Calculated properties

Compound & Case & Functional & Remark & Result \\
\hline
SiCl$_3$* on Si-terminated Mo$_5$Si$_3$(110) & - & optB88-vdW//rev-vdW-DF2 & the same calculation in rev-vdW-DF2 missed its lab check; some starts fell apart, so it may be short-lived & ΔE$_f$ (vs. HCl(g), SiH$_4$(g), H$_2$(g)) -3.65 eV \\
O_i near the a-SiO$_2$/a-InGaZnO$_4$ interface & 0.4 Å into the amorphous InGaZnO4 from interface 2, bonded to 1 O + 1 Si at charge +1, bonded to 1 Si + 1 Zn at charge -2, Fermi level at the VBM of amorphous InGaZnO4, against O2 molecules & HISS & one site in one model; the defect moves or rebonds away from this site; not converged with the cell's size; not checked against measurements & formation energy of the defect with charge q = -2 5.62 eV \\
adsorbed Ti(HBr)NBr$_2$ on N/Ti-terminated TiN(100) & - & RPBE//rev-vdW-DF2 & the same calculation in rev-vdW-DF2 missed its lab check; a bond is so stretched that an adsorbate may be little more than its pieces; some starts fell apart, so it may be short-lived & reaction energy to form it from solid titanium and gaseous HBr, NH$_3$ and H$_2$ -3.42 eV \\
O vacancy near the interface of SiO$_2$ on Si$_{0.75}$Ge$_{0.25}$(110) strained to Si & in a-SiO$_2$, 0.6 Å from interface 2, site bonded to 2 Si, E$_F$ at the Si$_{0.75}$Ge$_{0.25}$ VBM, referenced to molecular O$_2$ & HISS & one site in one model; not checked against measurements & formation energy of the defect with charge q = +1 7.54 eV; formation energy of the defect with charge q = 0 4.78 eV \\
Sc(CH$_3$C(O)CHC(CH$_2$)O)/Al$_3$Sc(111) (Al/Sc termination) & - & rev-vdW-DF2 & this method missed its lab check & reaction energy to form it from solid scandium and gaseous CH$_4$, H$_2$O and H$_2$ 2.39 eV \\
adsorbed CHCCH on Co/Si-terminated CoSi$_2$(110) & - & optB88-vdW//rev-vdW-DF2 & the same calculation in rev-vdW-DF2 missed its lab check & formation energy referenced to gas-phase CH$_4$ and H$_2$ 4.00 eV \\
atomic H adsorbed on Si-terminated C54-TiSi2(111) precovered with 8.8 Br per nm² & 1.36 nm² surface supercell & RPBE//rev-vdW-DF2 & the same calculation in rev-vdW-DF2 missed its lab check on clean surfaces; the surface itself rearranges; the layer has a lower arrangement that the search missed; the search may have missed a lower arrangement of the layer; may include a further rebuilding of the surface; the layer is metastable & formation energy E$_f$ with respect to gaseous H$_2$ -0.21 eV; weakening of adsorption relative to the clean surface (positive if weaker) -0.08 eV \\
Ni(CH$_2$CHCH$_2$)(CH$_2$CHCH)* on Si-terminated NiSi$_2$(111) & - & RPBE//rev-vdW-DF2 & the same calculation in rev-vdW-DF2 missed its lab check & formation energy relative to Ni(s), CH$_4$(g) and H$_2$(g) 6.64 eV \\
Si-terminated MoSi$_2$(10-11) slab (hexagonal bulk structure) with SiHBr adsorbed & - & optB88-vdW//rev-vdW-DF2 & the same calculation in rev-vdW-DF2 missed its lab check & ΔE$_f$ (vs. SiH$_4$(g), HBr(g), H$_2$(g)) -1.73 eV \\
adsorbed NiCl on Ni/Si-terminated NiSi(111) & - & r2SCAN+rVV10//rev-vdW-DF2 & the same calculation in rev-vdW-DF2 missed its lab check & formation energy relative to Ni(s), HCl(g) and H$_2$(g) -2.05 eV \\
N_O in amorphous In-Ga-Zn-O (In:Ga:Zn = 2:1:2) & Fermi level at the conduction band edge, reference states ½N$_2$ and ½O$_2$, oxygen site with original nearest neighbors Zn (1.97 Å) and In (2.04, 2.09 Å) & HISS & a learned potential made the glass; not checked against measurements, and a related check on crystals missed; a single hole may be bound too weakly; one site in one model & formation energy at charge 0 4.73 eV \\
cyclo[CH(SiI)CHCHCHCH] adsorbed on Ru/Si-terminated CsCl-type RuSi(110) & - & optB88-vdW//rev-vdW-DF2 & the same calculation in rev-vdW-DF2 missed its lab check & formation energy ΔE$_f$ with respect to gaseous HI, SiH$_4$, CH$_4$ and H$_2$ 3.23 eV \\
N_O in amorphous In-Ga-Zn-O (In:Ga:Zn = 1:2:1) & in place of an O atom that had three Ga neighbors at 1.88, 1.93 and 1.98 Å, Fermi level at the bottom of the conduction band, with 1/2 N$_2$ and 1/2 O$_2$ as references & HSE06 & a learned potential made the glass; not checked against measurements, and a related check on crystals missed; one site in one model & formation energy at charge +1 5.33 eV \\
CCHCHCHCC adsorbed on Ir(111) & - & rev-vdW-DF2 & this method missed its lab check & formation energy referenced to gas-phase CH$_4$ and H$_2$ 6.27 eV \\
interstitial H near the interfaces of the Hf$_{0.5}$Zr$_{0.5}$O$_2$/SiO$_2$/Si(001) structure & 4.8 Å into the amorphous Hf0.5Zr0.5O2 from interface 2, the first interface of SiO2 with Hf0.5Zr0.5O2, bonded to 1 O at charge +1, bonded to 1 Hf + 2 Zr at charge -1, Fermi level at the VBM of Si, against H2 molecules & HSE06 & one site in one model; not checked against measurements & formation energy of the defect with charge q = +1 0.24 eV; formation energy of the defect with charge q = -1 0.74 eV \\
interstitial Cl in amorphous In-Ga oxide (In:Ga = 1:2) & at a site where it rests at charge -1 as a chloride ion, with Cl bonded to In at 2.53 Å, In at 2.53 Å, In at 2.71 Å, Fermi level at the conduction band minimum, against ½Cl2 & HSE06 & a learned potential made the glass; not checked against measurements; one site in one model; includes a lasting rearrangement of the glass & formation energy at charge -1 -0.43 eV \\
Ru(CH$_3$C(O)CHC(CH$_2$)O)* on Ru(0001) & - & rev-vdW-DF2 & this method missed its lab check & reaction energy to form it from solid ruthenium and gaseous CH$_4$, H$_2$O and H$_2$ 5.01 eV \\
vacant O site near the interface of the HfO$_2$/SiO$_2$ stack on the (001) face of Si & 1.6 Å into the amorphous HfO2 from interface 2, the first interface of SiO2 with HfO2, at a site bonded to 3 Hf, Fermi level at the VBM of Si, against O2 molecules & HSE06 & one site in one model; the defect moves or rebonds away from this site; a lower structure may be missing; not checked against measurements & formation energy of the defect with charge q = +2 2.54 eV \\
atomic C adsorbed on Sc/Si-terminated ScSi(010) (axes c < a < b) & - & rev-vdW-DF2 & this method missed its lab check & formation energy referenced to gas-phase CH$_4$ and H$_2$ 2.24 eV \\
cyclic adsorbate cyclo[CH(O)CHCHCHCH] on a Ni(111) slab & - & optB88-vdW//rev-vdW-DF2 & the same calculation in rev-vdW-DF2 missed its lab check & ΔE$_f$ (vs. H$_2$O(g), CH$_4$(g), H$_2$(g)) 5.19 eV \\
nitrogen incorporated in place of oxygen in an amorphous In-Zn-O network (In-to-Zn ratio of 1 to 2) & averaged over sites, Fermi level at E$_C$, chemical potentials from ½N$_2$ and ½O$_2$ & r2SCAN & a learned potential made the glass; not checked against measurements, and a related check on crystals missed & formation energy at charge +1 4.93 eV; formation energy at charge -1 4.27 eV \\
SiH$_3$SiH$_2$ bound to the Si-terminated (210) face of TiSi (unit cell with b < c < a) & - & rev-vdW-DF2 & this method missed its lab check & formation energy referenced to gas-phase SiH$_4$ and H$_2$ -1.88 eV \\
V_O in amorphous In-Ga-Zn-O (In:Ga:Zn = 2:1:1 at. ratio) & averaged over 6 sites, each O site surrounded by 3 In + 1 Zn, Fermi level at the conduction band minimum, referenced to ½O$_2$ & HSE06 & a learned potential made the glass; not checked against measurements; some of its traps are shallow in r2SCAN, and may ionise in a larger cell & formation energy at charge 0 3.40 eV \\
interstitial O in amorphous In-Ga-Zn oxide (In:Ga:Zn = 2:3:1) & at a site where it rests at charge 0 as a peroxide ion, with O bonded to Ga at 1.94 Å, In at 2.25 Å, Ga at 2.29 Å, and O bonded to In at 2.21 Å, In at 2.35 Å, Fermi level at the conduction band minimum, against ½O2 & HSE06 (relaxed in HSE06) & a learned potential made the glass; not checked against measurements, and a related check on crystals missed; one site in one model; a lower form of another sort isn't counted & formation energy at charge -1 0.65 eV \\